- cyclo[CH(SiI3)CHCHCHCH] adsorbed on Si-terminated C49-TiSi2(021) (axes a < c < b): rev-vdW-DF2 minimum adsorbate–surface C–Si distance 1.99 Å, r_max(I–Si), adsorbate-internal bonds 2.47 Å, Si–C bond distance in the adsorbate 1.90 Å, maximum C-C bond length within the adsorbate 1.55 Å